Computed values

PBEsol run on SiGe (space group I4̄m2, no. 119), ε_biax = -2.4% in the (001) plane (remark: doubtful) finished: lowest Γ-point phonon frequency excluding acoustic modes (imaginary reported as negative) = 70.21 cm^-1
r2SCAN run on CsNS (space group Amm2, no. 38) finished: lowest Γ-point phonon frequency excluding acoustic modes (imaginary reported as negative) = 95.04 cm^-1
MACE-MPA-0 (machine-learned potential) run on CoNiB (space group Ima2, no. 46) finished: lowest Γ-point phonon frequency excluding acoustic modes (imaginary reported as negative) = 137.1 cm^-1
PBE+D3(BJ) run on WSSe (space group Pm, no. 6), -3.6% biaxial strain parallel to (001), zero out-of-plane strain finished: lowest Γ-point phonon frequency excluding acoustic modes (imaginary reported as negative) = 32.51 cm^-1